Computed values

K<sub>2</sub>BaMo<sub>2</sub>O<sub>8</sub> (R-3m, no. 166), uniaxial strain ε = +2% along [1-100]; r2SCAN; average volume per atom 17 A^3/atom